Computed values

Q: What does r2SCAN+rVV10 give for ThCl4 in I41/a?
A: The in-plane electron effective mass m*ab is 19 m0 and the effective electron mass in the c direction is 14 m0.

Task: estimate the r²SCAN result for Ta2VRu5B2 in P4/mbm.
Answer: enthalpy of formation -0.6 eV/atom

Q: What does r2SCAN+U give for YbFeTeO6 in P-31c?
A: The mean Yb Bader volume is 12.7 Å³, the mean Fe Bader volume is 7.5 Å³, the mean Te Bader volume is 8.3 Å³ and the mean O Bader volume is 13.5 Å³.

Q: What does r2SCAN+rVV10 give for KGe₂Cl₅ in I4/mcm?
A: The K 3p PDOS per atom integrated over occupied states is 6.0, the occupied K 3p band center relative to the valence band maximum is -11.98 eV, the Ge 4s PDOS per atom integrated over occupied states is 1.9, the occupied Ge 4s band center relative to the valence band maximum is -5.28 eV, the Ge 4p PDOS per atom integrated over occupied states is 1.6 and the Cl 3p PDOS per atom integrated over occupied states is 5.4.

Q: What does r²SCAN give for CaSc3(BO3)4 in R32?
A: The enthalpy of formation is -3.1 eV/atom.

Q: What does HSE06 give for ordered Ba₀.₈Sr₀.₂Te in R-3m?
A: The computed direct band gap is 2.77 eV, the computed SOC-corrected band gap is 2.00 eV and the computed minimum direct band gap with spin-orbit coupling is 2.49 eV.

Task: estimate the r2SCAN+rVV10 shifted to the HSE06 gap result for Na3Sr3GaP4 in P63mc.
Answer: computed absorption onset relative to the band gap 0.21 eV, photon energy hν at the 10 per micron onset of direct absorption 2.75 eV, direct absorption coefficient at 589 nm 2.5 per μm and ideal solar cell efficiency for a 0.5 μm thick absorber with direct absorption only 26.7 %

Q: What does r2SCAN+rVV10 give for Tl₄N₂Br₅ in C2/m?
A: The bare conduction-electron plasma energy Ep is 1.26 eV, the minimum Drude plasma frequency over polarization directions is 0.44 eV, the position of the lowest plasmon resonance is 8.43 eV, the solar absorptance αs (opaque) is 82 %, the luminous transmittance of a 10 nm thick film is 84 % and the hyperbolic spectral bandwidth Δ(ħω) is 0.41 eV.

Task: estimate the r2SCAN+rVV10 result for CuInCr₄Te₈ in F-43m.
Answer: computed energy gap 0.0 eV

Task: estimate the r2SCAN+rVV10 result for SrHfBi₃ in Pbcm.
Answer: Hf 5d PDOS per atom integrated over occupied states 3.0, normalized first moment of the occupied Hf 5d projected density of states about EF -2.03 eV, Bi 6s PDOS per atom integrated over occupied states 1.8, normalized first moment of the occupied Bi 6s projected density of states about EF -10.69 eV, Bi 6p PDOS per atom integrated over occupied states 3.7 and normalized first moment of the occupied Bi 6p projected density of states about EF -2.21 eV

Q: What does r2SCAN+rVV10 give for La₆P₅S in C2/m?
A: The bulk modulus B0 is 80 GPa.

Q: What does r2SCAN+rVV10 give for C₁₀H₁₁NO₂ in P2₁?
A: The conduction-band effective mass is 7.10 m0.